Task: estimate the rVV10 result for orthorhombic SiTe [Cmc2_1] (remark: without LO-TO splitting).
Answer: ω_max(Γ) 474 cm-1